Hf$_{2}$FeIr$_{2}$CuGa$_{2}$ in P-4m2, No. 115, zirconium-on-hafnium substitution, with 25% zirconium
functional: r²SCAN
remark: doubtful: the cells may differ in a second way, such as a distortion that only some of them made, so their differences needn't come from the stated change
net spin magnetization integrated over the cell: 1.56 Bohr magnetons
maximum site-projected spin moment: 1.376 Bohr magnetons

β-Li$_{3}$TaO$_{4}$ in C2/c, No. 15, cobalt-on-lithium substitution (site 3 of 3), substituted fraction x = 1/12
functional: WC
net spin magnetization integrated over the cell: 2 Bohr magnetons
maximum site-projected spin moment: 1.904 Bohr magnetons

trirutile MgBi$_{2}$O$_{6}$, cobalt-on-magnesium substitution, substituted fraction x = 1/4
functional: GGA-PBEsol
remark: doubtful: the moment doesn't fit the electron count, so bands are partly filled on this k-mesh
net spin magnetization integrated over the cell: 3.781 Bohr magnetons
maximum site-projected spin moment: 2.652 Bohr magnetons

γ-Ni$_{2}$SiO$_{4}$, cadmium-on-nickel substitution, substituted fraction x = 1/8
functional: r²SCAN-L
net spin magnetization integrated over the cell: 14 Bohr magnetons
maximum site-projected spin moment: 1.621 Bohr magnetons

KNa$_{2}$YI$_{6}$ in R3, No. 146, neutral interstitial hydrogen atom, simulation box of 30 atoms
functional: LDA
net spin magnetization integrated over the cell: 1 Bohr magnetons
maximum site-projected spin moment: 0.177 Bohr magnetons

Ga2AlAsSb2 in P2, Sn substituting for Sb (site 3 of 3), 1 in 8
functional: mBJ
remark: doubtful
net spin magnetization integrated over the cell: 0.314 Bohr magnetons
maximum site-projected spin moment: 0.101 Bohr magnetons

Rb6Zn3PTe5 in P1, middle pair
functional: GGA-PBEsol
net spin magnetization integrated over the cell: 2 Bohr magnetons
maximum site-projected spin moment: 0.399 Bohr magnetons
pair interaction energy E$_{int}$ (negative values indicate attraction): -0.051 eV

In$_{3}$GaP$_{3}$As in Amm2, No. 38, neutral gallium on the arsenic site, simulation box of 32 atoms
functional: WC
remark: doubtful
net spin magnetization integrated over the cell: 0.393 Bohr magnetons
maximum site-projected spin moment: 0.035 Bohr magnetons